When a neutral N vacancy (next to 2 Ge and 1 Si) in SnGe4SiN8 (space group I-4) (28-atom cell, from the pure elements) is calculated with TM (remark: doubtful: it includes the strain energy of another functional's geometry), the formation energy is 3.22 eV.
When monoclinic ordered GeSe0.25Te0.75 (space group Pm, no. 6) is calculated with r2SCAN, the median energy of the optical transitions is 1.388 eV.
When the (101) surface plane of tetragonal Al4Pt4Ba (space group I4/m, no. 87) (8.2 Å thick film) is calculated with r2SCAN, the calculated band gap is 0.00 eV.
We ran r2SCAN+SOC on an yttrium-on-lanthanum substitution (YLa) (6-fold site) in rhombohedral Ti3La4O12 (space group R-3, no. 148) (site fraction 1/12) (remark: doubtful: it includes the strain energy of another functional's geometry) and found that its substitution energy is 0.19 eV.
In experiments on undoped PtS2 (P-3m1), the band gap is 0.95 eV. When a neutral S-on-Pt antisite in PtS2 (space group Fd-3m) (24-atom cell) is calculated with HSE06, the calculated widest gap near the Fermi level is 1.051 eV and the calculated gap between filled and empty levels is 1.051 eV.
When the (010) surface plane of orthorhombic AuNiLa2Mg4 (space group Amm2, no. 38) (11.0 Å thick film) is calculated with r2SCAN, the surface energy is 0.98 J/m².
We ran r2SCAN on the (110) surface plane of monoclinic Pd7Cr3 (space group C2/m, no. 12) (14.9 Å thick film) (remark: not the ground state) and found that its density of states within about 0.2 eV of the Fermi level is 0.989 states/eV per atom, its spin polarisation near the Fermi level is 67.29 % and its largest spin moment on one atom is 3.751 μB.
We ran HSE03 on the (001) surface plane of triclinic Ni7Co4Fe (space group P-1, no. 2) (18.0 Å thick film) and found that its magnetic moment is 1.39 μB per atom.
When a neutral platinum vacancy (VPt) in orthorhombic ordered PtGe0.5Sn0.5 (space group Pmmn, no. 59) (32-atom supercell, referenced to the pure elements) is calculated with r2SCAN-L (remark: doubtful: it includes the strain energy of another functional's geometry), the formation energy is 1.00 eV.
We ran EV93 on the (11-20) surface plane of trigonal Ni2CoFe (space group P-3m1, no. 164) (4.9 Å thick film) and found that its density of states within about 0.2 eV of the Fermi level is 1.253 states/eV per atom, its spin polarisation near the Fermi level is -73.85 % and its largest spin moment on one atom is 3.047 μB.
We ran LDA on a zinc-on-tin substitution (ZnSn) in 4H-SnS2 (site fraction 1/8) (remark: doubtful: it includes the strain energy of another functional's geometry) and found that its substitution energy is 2.04 eV.
We ran r2SCAN on the (100) surface of BaCuSn (space group P4/nmm) (7.0 Å film) and found that its work function is 2.74 eV.